Computed values

We ran HSE06 (partly with r2SCAN force constants) + T-matrix and Boltzmann transport on substitutional nitrogen on the oxygen site in bixbyite indium oxide (net charge -1 per defect, number density 1 x 10^20/cm^3, scattering by free charge carriers excluded) (remark: the same calculation in r2SCAN missed its lab check on dopants that give free carriers; the defect's scattering is probably a little low) and found that its drop in κ_lat at T = 300 K is 1.6 % and its additional thermal resistivity at 300 K is 1.3 m K/kW.
When interstitial Cl in zinc-blende BP (F-43m) (charge +1, no free-carrier scattering, 1e20 defects/cm³) is calculated with HSE06 (partly with r2SCAN force constants) + T-matrix and Boltzmann transport (remark: the same calculation in r2SCAN missed its lab check on dopants that give free carriers; from a small supercell, whose images affect the defect strongly), the drop in κ_lat at T = 300 K is 61 % and the additional thermal resistivity at 300 K is 2.9 m K/kW.
When substitutional erbium on the silicon site in 4H-silicon carbide (4H, site Si_k, q = +1, 2S = 2, n_def = 1 × 10²⁰ cm⁻³, no phonon-carrier scattering, directional avg.) is calculated with r2SCAN + T-matrix and Boltzmann transport (remark: this method missed its lab check on dopants that give free carriers; the defect's scattering is probably a little low; leaves out scattering by the defect's spin or reorientation; rough, as its electronic state depends on the k-points; sensitive to a small gap between the defect's levels), the drop in κ_lat at T = 300 K is 72 % and the additional thermal resistivity at 300 K is 5.9 m K/kW.
When an iron interstitial defect in sphalerite zinc selenide (defect conc. 1E20/cm3, q = +1, 3 unpaired e⁻, excl. free-carrier scattering) is calculated with PBEsol (partly with r2SCAN force constants) + T-matrix and Boltzmann transport (remark: the same calculation in r2SCAN missed its lab check on dopants that give free carriers; the defect's scattering is probably a little low; leaves out scattering by the defect's spin or reorientation), the drop in κ_lat at T = 300 K is 33 % and the additional thermal resistivity at 300 K is 27 m K/kW.